{"formula": "[Ge(OH)3]- in aqueous media", "case": "trigonal pyramidal, spin multiplicity 1", "xc": "ωB97M-V/SMD//B3LYP-D4 with no outer waters", "lowest Ge–OH Wiberg bond index": 0.65, "largest Ge–O(hydroxo) Wiberg bond index": 0.68}